r2SCAN+rVV10 on rescaled rev-vdW-DF2 geometries predicts that a single O-for-Si substitution 2.8 Å deep in the Si/Ti-terminated C54-TiSi2(131) slab (lattice constants ordered a < b < c, oxygen displaced from the site upon relaxation) (remark: the same calculation in rev-vdW-DF2 missed its lab check on pure metals) has an E_sub (O from H2O(g) − H2(g), Si to Si(s)) of 1.33 eV and a segregation energy ΔE_seg referenced to a like site 4.6 Å beneath the surface (negative values favour this site) of -0.40 eV. r2SCAN+rVV10 on rescaled rev-vdW-DF2 geometries gives substitutional Nb at a site 4.4 Å below the W(110) surface (remark: the same calculation in rev-vdW-DF2 missed its lab check on pure metals) a formation energy of substitutional Nb on the W site (referenced to the elemental solids) of -0.41 eV. rev-vdW-DF2 gives Si-terminated Mo3Si(110) with one Si atom in the surface plane replaced by Zn (remark: this method missed its lab check on pure metals) a formation energy of substitutional Zn on the Si site (referenced to the elemental solids) of 1.07 eV and a segregation energy ΔE_seg referenced to a like site 3.2 Å beneath the surface (negative values favour this site) of -0.01 eV. rev-vdW-DF2 predicts that W substituting for one Pt atom at a depth of 1.0 Å in Si-terminated PtSi(011) (indices refer to a cell with b < a < c) (remark: this method missed its lab check on pure metals) has a formation energy of substitutional W on the Pt site (referenced to the elemental solids) of 2.09 eV and a segregation energy ΔE_seg referenced to a like site 4.0 Å beneath the surface (negative values favour this site) of 0.61 eV. RPBE on rescaled rev-vdW-DF2 geometries predicts that Rh(100) with one top-layer Rh atom replaced by Ru (remark: the same calculation in rev-vdW-DF2 missed its lab check on pure metals) has a formation energy of substitutional Ru on the Rh site (referenced to the elemental solids) of 0.46 eV and a segregation energy ΔE_seg referenced to a like site 3.7 Å beneath the surface (negative values favour this site) of 0.39 eV. r2SCAN predicts that Mo on Ta's site in amorphous Ta50N32O18 (mean over sites) (remark: not checked against measurements; a learned potential made the glass) has a substitutional formation energy referenced to bulk Mo and bulk Ta of 0.75 eV. rev-vdW-DF2 gives the Si-terminated tetragonal MoSi2(112) surface with one Si atom at 2.5 Å depth replaced by N (remark: this method missed its lab check on pure metals; metastable, as a structure with a displaced host atom lies lower) a formation energy of substitutional N at the Si site relative to NH3(g) − 3/2 H2(g) and Si(s) of 2.59 eV and a segregation energy ΔE_seg referenced to a like site 4.4 Å beneath the surface (negative values favour this site) of -1.22 eV. RPBE on rescaled rev-vdW-DF2 geometries gives Ge in place of one Ni atom 3.4 Å below the ferromagnetic Ni(100) surface (remark: the same calculation in rev-vdW-DF2 missed its lab check on pure metals) a substitution energy of Ge for Ni relative to solid Ge and ferromagnetic bulk Ni of -0.76 eV and a segregation energy ΔE_seg referenced to a like site 5.2 Å beneath the surface (negative values favour this site) of 0.03 eV.